the sublimation 1/2 Ga2(NMe2)4(Me)2(s) → GaC5H15N2(g), molecular crystal, space group P21/c, 4 formula units per primitive cell, an ordered model of a disordered crystal | rev-vdW-DF2 (remark: this method missed its lab check on differences between like compounds; probably too high, as the crystal has no thermal expansion or disorder) | entropy change from crystal to vapour at 298 K and a pressure of 1 bar 226 J/(mol K)
reaction Ir(acac)(CO)2* + O* → Ir(CH3C(O)CC(CH3)O)(CO)2* + OH* on Ir(111), acac: acetylacetonate | harmonic transition-state theory on r²SCAN+rVV10//rev-vdW-DF2 (remark: the same calculation in rev-vdW-DF2 missed its lab check on barriers) | base-10 logarithm of the per-site forward rate constant in s⁻¹ at 200 °C and unit coverages -3.2 | base-10 logarithm of the per-site forward rate constant in s⁻¹ at 300 °C and unit coverages -0.6 | base-10 logarithm of the per-site forward rate constant in s⁻¹ at 400 °C and unit coverages 1.3 | lg(k_rev/s⁻¹) at 300 °C, site-normalised, unit coverages -0.2
gaseous SbFCl, name: chlorofluoroantimony | ωB97M-V//ωB97X-D3(BJ) | cation relaxation energy (E_relaxed − E_neutral geometry) -0.12 eV
Y adatom on free-standing 1L 1H-WS2 with one V_W point defect | rev-vdW-DF2 on r²SCAN+rVV10 geometries (remark: not checked against measurements; leaving the opening costs more) | permeation barrier across the sheet, referenced to the lowest-energy site 3.59 eV
amorphous InGaZnO4 (cooled at 3 K/ps), O atom (neighbours Zn at 1.98 Å (which has 4 O), In at 2.03 Å (4 O), In at 2.13 Å (6 O); 2.42 Å from the defect) at an O vacancy (charge +2; the missing O was bonded to 1 In, 1 Ga and 2 Zn; nearest metals Zn at 2.1 Å, Zn at 2.3 Å, In at 2.5 Å, Zn at 3.0 Å and Ga at 3.1 Å), 1 eV broadening, energy scale calibrated to ZnO's measured peak | r²SCAN with a full core hole (remark: not checked against measurements; a learned potential made the glass; includes a lasting rearrangement of the glass) | O K-edge σ_abs at peak 1 of 2 1.02 Mb | O K-edge XANES peak height (absolute cross section, 2nd of 2 peaks) 0.53 Mb
pristine (100) surface of TiN, reaction Ru(tmm)(CO)3 → Ru(tmm)(CO)2* + CO* (Ru(tmm)(CO)3 = tricarbonyl(trimethylenemethane)ruthenium) at a full inhibitor layer of methanethiol (bound by MeSH → CH3S* + ½ H2; 6.2 per nm²), 1.78 nm² cell | optB88-vdW//r²SCAN+rVV10 (remark: not checked against measurements; from a constrained structure, not a true saddle) | ETS − E(separated reactants) 1.03 eV | activation barrier from the adsorbed state 1.60 eV | inhibitor-induced shift in transition-state energy (inhibited minus uninhibited surface, each at its best site) 1.60 eV
dissociative ionization of gaseous RuCl2Br into RuCl2 + Br⁺ + 2 e⁻ by electron impact | r²SCAN-D4//ωB97X-D3(BJ) (remark: not checked against measurements) | 0 K thermochemical threshold energy 14.15 eV
gaseous TeF5⁻, anion of: tellurium pentafluoride | ωB97M-V//ωB97X-D3(BJ) | spin degeneracy of the electronic ground state 1
HfSiO4/Si(001), mean line of the regular Si atoms inside the amorphous HfSiO4 in a stack | HSE06 ΔSCF (remark: one small model of the interface; the frozen core made Si's shifts 12% too large in test molecules; includes this model's interface dipole) | Si 2p core-electron binding energy shift (ΔCEBE), with the average inside the silicon set to zero 3.39 eV
polar o-HfO2 co-doped on the cation sublattice with La (6.25%) and Ta (6.25%), (001) film at +2% biaxial strain, one quasi-random Hf28La2Ta2O64 cell, single domain, axis 1 the long one and 3 along the polarization as counted from fluorite | DFT-PBEsol (remark: not checked against measurements) | piezoelectric stress constant e33 -2.24 C/m² | piezoelectric stress constant e31 -3.51 C/m² | piezoelectric stress constant e32 -2.01 C/m² | piezoelectric stress constant e15 -0.65 C/m² | piezoelectric stress constant e24 0.40 C/m²
densified amorphous SiO2 network, reaction Si-O + HF → Si-F + H-O of one molecule with one Si-O bond, at one 1.65 Å bond picked for a low transition state, with the attacked Si bonded to 4 O, and the leaving O to 2 Si at an angle of 124° to the bond, in the product | r²SCAN+rVV10 (remark: the glass is a bond-switching model) | partial charge of the attacked silicon from Bader analysis 3.28 e | QTAIM charge of the leaving O atom -1.49 e | atoms-in-molecules (AIM) net charge of the molecule's fluorine -0.85 e | atoms-in-molecules (AIM) net charge of the transferred hydrogen 0.67 e
amorphous InGaZnO_x (In/Ga/Zn molar ratio 2/1/2), O atom (neighbours In at 2.08 Å (which has 5 O), In at 2.09 Å (5 O), In at 2.18 Å (6 O); 2.96 Å from the defect) at an O vacancy (charge +1; the missing O was bonded to 3 In and 1 Ga; nearest metals Ga at 1.8 Å, In at 2.4 Å, In at 2.4 Å, In at 2.5 Å and Ga at 3.6 Å) | LAK on r²SCAN geometries (remark: not checked against measurements; a learned potential made the glass; this form is never the stable one in HSE06) | isotropic component of the ¹⁷O hyperfine tensor -43.2 MHz | smallest-magnitude principal value of the ¹⁷O hyperfine tensor -35.0 MHz | ¹⁷O HFC tensor principal value of intermediate magnitude -35.2 MHz | ¹⁷O hyperfine coupling Azz (largest-magnitude principal value) -59.5 MHz
Al–Sn pair (neutral atoms, isolated), lowest electronic state found, head-on collision, by centre-of-mass energy | scalar-relativistic Hartree-Fock (remark: not checked against measurements; the basis may hold a barely bound electron too tightly) | r_min at 3000 eV 0.3629 Å
the Σ65 (740)[001] symmetric tilt grain boundary in fcc Cu | RPBE (remark: the same calculation in r2SCAN missed its lab check) | grain-boundary energy, γGB 0.783 J m-2
reaction Al(dmap)(CH3)* → Al(dmap)* + CH3* on Al/Ni-terminated NiAl(110), dmap: 1-dimethylamino-2-propoxide | harmonic transition-state theory on rev-vdW-DF2 (remark: this method missed its lab check on barriers) | log10(kf/s⁻¹) at 200 °C 1.2 | log10(kf/s⁻¹) at 300 °C 3.3 | log10(kf/s⁻¹) at 400 °C 4.8 | lg(k_rev/s⁻¹) at 300 °C, site-normalised, unit coverages 9.7
gaseous CrO2Cl(NH2), name: amidochlorodioxochromium | PBE0-D3(BJ)//ωB97X-D3(BJ) (remark: not checked against measurements; the double hybrid and the other functionals disagree) | ionization energy without geometry relaxation 10.62 eV | adiabatic ionization energy 10.26 eV | EA (vertical) 2.26 eV | EA_ad 2.97 eV | anion vertical electron detachment energy (VEDE) 3.91 eV
H at an interstitial site in amorphous In-Ga-Zn oxide (In:Ga:Zn = 1:3:6 at. ratio), 154-atom sample no. 2, Fermi level at the conduction band minimum, against ½H2 | HSE06 (relaxed in HSE06) (remark: a learned potential made the glass; not checked against measurements) | defect formation energy at the lowest-energy site, q = +1 -0.84 eV | formation energy at the most stable site in charge state -1 (hydride only at charge -1) 0.37 eV | minimum E_form over sites (q = -1, hydroxyl next to 2 trapped electrons) -0.09 eV
gaseous IrOF, name: fluorooxoiridium | binary-encounter-Bethe (BEB) theory on Hartree-Fock orbitals with an ωB97M-V threshold (remark: not checked against measurements; Hartree-Fock's electronic state may differ from DFT's) | Maxwell-averaged electron ionisation rate coefficient ⟨σv⟩ at Te = 2 eV 8.7e-17 m³/s | Maxwell-averaged electron ionisation rate coefficient ⟨σv⟩ at Te = 3 eV 8.2e-16 m³/s | Maxwell-averaged electron ionisation rate coefficient ⟨σv⟩ at Te = 5 eV 6.2e-15 m³/s | Maxwell-averaged electron ionisation rate coefficient ⟨σv⟩ at Te = 10 eV 3.7e-14 m³/s
gaseous Rh(O2CH)2, name: bis(formato)rhodium | binary-encounter-Bethe (BEB) theory on Hartree-Fock orbitals with an ωB97M-V threshold (remark: not checked against measurements; Hartree-Fock's electronic state may differ from DFT's) | electron-impact total ionization cross section (TICS) at 70 eV 12.5 Å² | electron-impact total ionization cross section (TICS) at 100 eV 13.0 Å² | electron-impact total ionization cross section (TICS) at 200 eV 11.4 Å² | electron-impact total ionization cross section (TICS) at 500 eV 7.23 Å² | electron-impact total ionization cross section (TICS) at 1000 eV 4.53 Å²
isolated Sn adatom on an unsupported SnO monolayer | rev-vdW-DF2 (remark: such values missed their lab check) | ε(2+/1+) − Ev -0.24 eV | Ec − ε(2+/1+) 3.28 eV | absolute (+2/+1) transition level (vacuum level = 0) -5.82 eV | ε(1+/0) − Ev 1.26 eV | Ec − ε(1+/0) 1.78 eV | absolute (+1/0) transition level (vacuum level = 0) -4.32 eV
W (110), bare, reaction Hf(NMe2)4 → C8H23HfN4* + H* (by C-H scission; Hf(NMe2)4 = tetrakis(dimethylamido)hafnium) at a full inhibitor layer of diethyl sulfide (bound by Et2S → C2H5S* + C2H5*; 2.7 per nm²), less one molecule per cell,, 1.48 nm² cell, gas at 10 Pa | transition-state theory on optB88-vdW//r²SCAN+rVV10 (remark: not checked against measurements; an unconfirmed saddle; the inhibitors move aside, over an unknown barrier; with estimated vibrations) | Ea(from adsorbed state, 250 °C) in the Arrhenius rate law 0.43 eV | log10 of the rate constant from the adsorbed state in s⁻¹ at 250 °C 4.4 | log10(k_−1/s⁻¹) for the reverse step at 250 °C 5.5 | decadic logarithm of the reaction probability per incident molecule at 250 °C -5.1
gas-phase reaction SbCl2(NEtMe) → SbCl2 + NEtMe | a collision-limit estimate on r²SCAN-D4//PBE0-D3(BJ) (remark: not checked against measurements) | upper limit of log10 k∞ (k∞ in s⁻¹) at 200 °C -3.7 | upper limit of log10 k∞ (k∞ in s⁻¹) at 300 °C 0.3 | upper limit of log10 k∞ (k∞ in s⁻¹) at 400 °C 3.2
Si(100)-(2×1) with the dangling bond of every dimer atom saturated by one Cl, Cl atom (bonded to Si of the surface) of reacted ClF3 (split into Cl (on Si) and 3 × F (on Si)), coverage 0.85 per nm² | PBEsol ΔSCF on r²SCAN+rVV10 geometries (remark: other products may be lower) | Cl 2p3/2 binding energy (referenced to the vacuum level of the adsorbate-free surface, calibrated to one measured line) 204.17 eV
HfF4(100), reaction Hf(NMe2)3* + F* + HNMe2(g) → Hf(NMe2)4* + HF(g) at a top Hf atom (originally bonded to 6 F), 1.52 nm² cell | ωB97M-V//r²SCAN+rVV10 (remark: not checked against measurements; a state may be metastable) | ligand-uptake reaction energy 0.85 eV
ZrAu3 (space group No. 59), (010) top surface, current along [100], single crystal with fully diffuse surfaces, with the a axis shorter than b | r²SCAN + a Boltzmann size-effect model (remark: not checked against measurements; its bulk resistivity comes from a calculation that missed its lab check) | resistivity at 295 K for a film thickness of 5 nm 62.1 μΩ cm | resistivity at 295 K for a film thickness of 10 nm 46.1 μΩ cm | resistivity at 295 K for a film thickness of 20 nm 38.5 μΩ cm
gas-phase dissociative electron attachment e⁻ + SiF3(SMe) → SiF2(SMe)⁻ + F | ωB97M-V//ωB97X-D3(BJ) (remark: not checked against measurements) | 0 K thermochemical threshold energy 4.54 eV
F atom elimination from CH2FCN upon gas-phase electron capture to leave the CH2CN⁻ anion, parent molecule: fluoroacetonitrile | r²SCAN-D4//ωB97X-D3(BJ) (remark: not checked against measurements) | 0 K thermochemical threshold energy 2.55 eV
a free-standing (-101) film of 8 cation layers cut from monoclinic (P21/c) HfO2, with 2 × (O replaced by 2 F) on each face per 35 Å² cell | one-shot HSE06 on r²SCAN+rVV10 orbitals and geometries (remark: not checked against measurements; the k-mesh can miss a band edge) | VBM depth below the mean vacuum level of the two faces 10.04 eV | electron affinity averaged over both surfaces 4.14 eV | calculated E_gap (counting any surface states) 5.90 eV
Fd-3m Si_(1−x)Sb_x with x = 0.463% (2.3×10²⁰ substitutional Sb atoms per cm³), periodic array of neutral dopants, at the undoped r2SCAN lattice, no spin-orbit coupling | LAK on r²SCAN geometries (remark: not checked against measurements) | electron Fermi energy (EF − Ec) from the unperturbed host band structure at the same carrier concentration 0.115 eV | rigid-band density of states at the Fermi level of the undoped host at the same electron concentration 3.2e+21 per eV per cm³
beta-Si3N4, interstitial hydrogen atom, charge 0, spin 1/2, about C3h symmetry, nucleus: N with 3 Si at 1.74 Å, 2.44 Å from the atom with the most spin, mean of 3 alike | r²SCAN on HSE06 geometries (remark: this charge is never the stable one) | ¹⁴N nuclear quadrupole coupling constant -2.25 MHz | Voronoi spin population of the atom 0.047 electrons
amorphous InGaZnO_x (In/Ga/Zn molar ratio 3/2/1), O atom (bonded to 3 In and 1 Zn at 1.93 to 2.27 Å), defect-free, quenched sample 1 | LAK on r²SCAN geometries (remark: such values missed their lab check; a learned potential made the glass) | ¹⁷O NMR quadrupolar coupling parameter C_Q 1.74 MHz
GaN (space group P63mc) doped with 1.2×10²¹ cm⁻³ Sn (2.78% of the Ga sublattice), periodic array of neutral dopants, at the undoped r2SCAN lattice, no spin-orbit coupling | LAK on r²SCAN geometries (remark: the same calculation in HSE06 missed its lab check) | optical band gap widening of the undoped host with the same number of electrons in the rigid-band model 1.488 eV | m*e,opt of the undoped host in the RBA at matched carrier density 0.460 mₑ | unscreened intraband plasma energy ħω_p of the dopant-free host with the Fermi level rigidly shifted to the same electron density 1.91 eV